compound, symmetry, method, G [GPa], elastic modulus [GPa]
tetragonal Mn-Fe-Ga compound MnFeGa2, "I4/mmm, #139", r²SCAN, 56, 145